Simulation summary

B2GP-PLYP-D3(BJ)//ωB97X-D3(BJ) predicts that gaseous RhH(PF3)4 (name: hydridotetrakis(trifluorophosphine)rhodium) (remark: not checked against measurements) has a vertical ionisation energy (VIE) of 9.74 eV, an adiabatic IE of 8.51 eV, an adiabatic electron affinity of 1.02 eV and a VDE (anion) of 2.60 eV.
PBE0-D3(BJ)//ωB97X-D3(BJ) gives gaseous Ir(chd) (name: (1,3-cyclohexadiene)iridium) (remark: not checked against measurements) a vertical ionisation energy (VIE) of 6.21 eV, an adiabatic IE of 6.02 eV, an EA_vert of 0.51 eV, an adiabatic electron affinity of 0.68 eV and a VDE (anion) of 0.77 eV.
B2GP-PLYP-D3(BJ)//ωB97X-D3(BJ) predicts that gaseous [TaCl5]2 (name: tantalum pentachloride dimer) (remark: not checked against measurements) has a vertical ionisation energy (VIE) of 10.86 eV, an adiabatic IE of 9.79 eV, an EA_vert of 2.65 eV, an adiabatic electron affinity of 3.00 eV and a VDE (anion) of 3.31 eV.
PBE0-D3(BJ)//ωB97X-D3(BJ) predicts that gaseous TaF3Cl2 (name: dichlorotrifluorotantalum) (remark: not checked against measurements) has a vertical ionisation energy (VIE) of 12.29 eV, an adiabatic IE of 10.78 eV, an EA_vert of 1.17 eV, an adiabatic electron affinity of 1.87 eV and a VDE (anion) of 2.51 eV.
CCSD(T)//ωB97X-D3(BJ) gives gaseous BCl(NEt2) (name: chloro(diethylamido)boron) (remark: not checked against measurements) a vertical ionisation energy (VIE) of 7.70 eV, an adiabatic IE of 6.15 eV, an EA_vert of 0.18 eV, an adiabatic electron affinity of 0.65 eV and a VDE (anion) of 1.19 eV.
CCSD(T)//ωB97X-D3(BJ) predicts that gaseous NiHBr (name: bromohydridonickel) (remark: not checked against measurements) has a vertical ionisation energy (VIE) of 10.37 eV, an IP_ad (cation rearranges during geometry optimization) of 8.19 eV, an EA_vert of 2.47 eV, an adiabatic electron affinity of 2.67 eV and a VDE (anion) of 2.74 eV.
B2GP-PLYP-D3(BJ)//ωB97X-D3(BJ) predicts that gaseous SiCpH3 (name: (cyclopentadienyl)silane) (remark: not checked against measurements) has a vertical ionisation energy (VIE) of 8.51 eV and an adiabatic IE of 8.17 eV.
ωB97M-V//ωB97X-D3(BJ) gives gaseous PMe2(NHtBu) (name: (tert-butylamino)dimethylphosphine) (remark: not checked against measurements) a vertical ionisation energy (VIE) of 8.42 eV and an adiabatic IE of 7.22 eV.
PBE0-D3(BJ)//ωB97X-D3(BJ) gives gaseous Co(CO)2(NO)(OH2) (name: aquadicarbonyl(nitrosyl)cobalt) (remark: not checked against measurements) a vertical ionisation energy (VIE) of 7.54 eV, an adiabatic IE of 6.95 eV, an adiabatic EA with the anion optimized to a complex of weakly interacting fragments of 1.60 eV and an E(neutral) − E(anion) at the optimised anion geometry (weakly bound fragments) of 2.50 eV.
ωB97M-V//ωB97X-D3(BJ) gives gaseous VO(OMe)2 (name: dimethoxooxovanadium) (remark: not checked against measurements; unsure, as CCSD(T) disagrees) a vertical ionisation energy (VIE) of 8.61 eV and an adiabatic IE of 8.27 eV.
PBE0-D3(BJ)//ωB97X-D3(BJ) gives gaseous CoBr3 (name: cobalt tribromide) (remark: not checked against measurements) a vertical ionisation energy (VIE) of 10.11 eV, an IP_ad (cation rearranges during geometry optimization) of 9.80 eV and an adiabatic electron affinity of 4.29 eV.
B2GP-PLYP-D3(BJ)//ωB97X-D3(BJ) gives gaseous W(C6H6) (name: (benzene)tungsten) (remark: not checked against measurements; a ground state's spin is unsure) a vertical ionisation energy (VIE) of 5.93 eV, an adiabatic IE of 5.94 eV, an EA_vert of 0.97 eV, an adiabatic electron affinity of 1.02 eV and a VDE (anion) of 0.99 eV.
PBE0-D3(BJ)//ωB97X-D3(BJ) gives gaseous GeH3(OMe) (name: methoxygermane) (remark: not checked against measurements) a vertical ionisation energy (VIE) of 9.95 eV and an adiabatic IE of 9.40 eV.
CCSD(T)//ωB97X-D3(BJ) gives gaseous TaMeCl (name: chloro(methyl)tantalum) (remark: not checked against measurements; a ground state's spin is unsure) a vertical ionisation energy (VIE) of 7.39 eV, an adiabatic IE of 7.06 eV, an EA_vert of 1.19 eV, an adiabatic electron affinity of 1.32 eV and a VDE (anion) of 1.44 eV.
PBE0-D3(BJ)//ωB97X-D3(BJ) gives gaseous SnMe2Br2 (name: dibromodimethyltin) (remark: not checked against measurements) a vertical ionisation energy (VIE) of 9.61 eV, an adiabatic IE of 9.24 eV, an adiabatic electron affinity of 1.33 eV and a VDE (anion) of 2.76 eV.
B2GP-PLYP-D3(BJ)//ωB97X-D3(BJ) predicts that gaseous RhO(OH)2 (name: dihydroxooxorhodium) (remark: not checked against measurements) has a vertical ionisation energy (VIE) of 10.42 eV and an EA_vert of 1.72 eV.
r2SCAN-D4//ωB97X-D3(BJ) gives gaseous Hf(MeCp)2Me(OMe) (name: methoxo(methyl)bis(methylcyclopentadienyl)hafnium) (remark: not checked against measurements) a vertical ionisation energy (VIE) of 7.48 eV and an adiabatic IE of 7.32 eV.
CCSD(T)//ωB97X-D3(BJ) gives gaseous TiF2(NH3) (name: amminedifluorotitanium) (remark: not checked against measurements) a vertical ionisation energy (VIE) of 6.68 eV, an adiabatic IE of 6.41 eV, an EA_vert of 0.29 eV, an adiabatic electron affinity of 0.37 eV and a VDE (anion) of 0.38 eV.
r2SCAN-D4//ωB97X-D3(BJ) gives gaseous Ir(SiH3)(CO) (name: carbonyl(silyl)iridium) (remark: not checked against measurements) a vertical ionisation energy (VIE) of 8.29 eV, an IP_ad (cation rearranges during geometry optimization) of 7.75 eV, an EA_vert of 1.32 eV and a VDE (anion) of 3.13 eV.
PBE0-D3(BJ)//ωB97X-D3(BJ) predicts that gaseous CI3 (name: triiodomethyl radical) (remark: not checked against measurements) has a vertical ionisation energy (VIE) of 7.49 eV, an EA_vert of 1.25 eV, an adiabatic electron affinity of 2.32 eV and a VDE (anion) of 3.04 eV.
CCSD(T)//ωB97X-D3(BJ) gives gaseous Al(MeCp)Me (name: methyl(methylcyclopentadienyl)aluminium) (remark: not checked against measurements) a vertical ionisation energy (VIE) of 5.99 eV, an adiabatic IE of 4.96 eV, an EA_vert of 0.39 eV, an adiabatic electron affinity (anion optimises to a rearranged structure) of 1.12 eV and an anion vertical detachment energy (after anion rearrangement) of 2.04 eV.
PBE0-D3(BJ)//ωB97X-D3(BJ) gives gaseous Si(vinyl)2 (name: divinylsilicon) (remark: not checked against measurements) a vertical ionisation energy (VIE) of 8.00 eV, an adiabatic IE of 7.50 eV, an EA_vert of 0.94 eV, an adiabatic electron affinity of 1.13 eV and a VDE (anion) of 1.14 eV.
B2GP-PLYP-D3(BJ)//ωB97X-D3(BJ) gives gaseous NbBr5 (name: niobium pentabromide) (remark: not checked against measurements) a vertical ionisation energy (VIE) of 9.94 eV, an IP_ad (cation rearranges during geometry optimization) of 9.13 eV, an EA_vert of 2.84 eV, an adiabatic electron affinity of 3.13 eV and a VDE (anion) of 3.18 eV.
B2GP-PLYP-D3(BJ)//ωB97X-D3(BJ) predicts that gaseous MoO2Cl(OiPr) (name: chloro(isopropoxo)dioxomolybdenum) (remark: not checked against measurements; spin-contaminated) has a vertical ionisation energy (VIE) of 11.36 eV.